Simulation summary

1. Ge in −3.9% strained Si(001) in the presence of Cl (Δμ = −0.22 eV): r2SCAN surface free energy 0.630 J m-2, potential for clearing -0.924 eV, separation from the nearest phase boundary 0.70 eV, segregation energy (E_segr) -0.0296 eV
2. Ge in Si(001) under H at Δμ = −0.08 eV: r2SCAN surface free energy 0.357 J m-2, potential for clearing -1.06 eV, separation from the nearest phase boundary 0.084 eV, segregation energy (E_segr) -0.0171 eV